Computed values

Cd₃Hg₃SSe₂Te₃ [Cm] by DFT-PBEsol → volume 31 Å³/atom
Co₄NiPt₂(100) [C2/m], 4.2 Å thick by optB88-vdW → theoretical Eg 0.0 eV
lithium phosphate [P-43n], Pb_Li defect, substituted fraction x = 1/12 by DFT-PBEsol → mean distance between the dopant and its 4 nearest neighbours 2.519 Å, ΔV/V (per-atom volumes) 9.752 %
ordered In₀.₅Al₀.₅P(010) [Cm], 4.0 Å thick by PBE+D3(BJ) → ionization potential 5.8 eV
CrMoN₂ [P6₃/mmc], Sn_Mo defect, substituted fraction x = 1/8 by PET-OMat-S (machine-learned potential) → substitution energy E_sub 4.5 eV
Sb2SeTe2, P substituting for Se (6-fold site) in a sheet, 1 in 4 by DFT (LDA) → lattice parameter along the a axis 4.099 Å, unit-cell edge length b 7.107 Å, thickness between the outermost atoms 7.195 Å, mean distance between the dopant and its 6 nearest neighbours 2.882 Å, ΔA_atom/A_atom -1.294 %
Al₅CuMoW [P4/mmm], neutral V_Cu defect, 32-atom host supercell by WC → electronic density of states near the Fermi level (within about 0.4 eV) 0.211 states/eV per atom
As₂Ga₆P₃Sb [P3m1], neutral V_Ga defect (next to 1 As and 3 P), 36-atom supercell, referenced to the pure elements by PET-OMat-S (machine-learned potential) → defect formation enthalpy ΔHf 3.2 eV